DFT results

According to a mean-field microkinetic model on r²SCAN+rVV10//rev-vdW-DF2 (worse than guessing on published processes), thermal ALD of TiSi2 on Si-terminated C54-TiSi2(111) from Ti(CH3)Cl3, then SiHCl3, then H2 (doses: 10 Pa for 2 s then 100 Pa for 10 s then 100 Pa for 10 s, with 5 s purges) (remark: this model missed its lab check; the model has no sink for the precursor's carbon, so any that stays limits growth; saturation is unsure, as dense layers rebuild the surface; no growth of TiSi2, with solid TiC favoured; that may be false, as this functional puts deposition too far uphill; the outcome rests on a by-product's vapour pressure, which is very unsure) has a net areal density of Si atoms added per cycle at 200 °C of 0.00 atoms/nm² and a net areal density of Ti atoms added per cycle at 200 °C of 0.00 atoms/nm². According to a mean-field microkinetic model on r²SCAN+rVV10//rev-vdW-DF2 (worse than guessing on published processes), the thermal ALD cycle Ta(CH3)3Cl2 → purge → SiHCl3 → purge → H2 → purge for TaSi2 on the Si-terminated (10-12) surface of TaSi2 (doses: 10 Pa for 2 s then 100 Pa for 10 s then 100 Pa for 10 s, with 5 s purges) (remark: this model missed its lab check; the model has no sink for the precursor's carbon, so any that stays limits growth; some by-products' volatility is assumed; saturation is unsure, as dense layers rebuild the surface; self-limited growth, off the film's composition) has a net areal density of Si atoms added per cycle at 400 °C of 0.23 atoms/nm² and a net areal density of Ta atoms added per cycle at 400 °C of 0.36 atoms/nm².